[DFT (r2SCAN)] Nb2SnC MAX phase: W_adh with Ru(0001) (DFT, r²SCAN) = 4.98 J m⁻²